* zinc telluride (P6422), under an applied pressure of 4 GPa: GLLB-SC harmonic mean of the directional hole effective masses 0.262 m0 [experiment: ZnTe (zinc blende, F-43m) at ambient pressure: hole mass = 0.6 m_e (single value)]
* C18H8N4O2 (C2/m), under an applied pressure of 2 GPa: r2SCAN+D4 harmonic mean of the directional hole effective masses 1.738 m0